Computed values

## rhombohedral CdMgS$_2$ (R3m), under biaxial strain of +0.75% in the (0001) plane
LDA results
V/N: 23 Å³/atom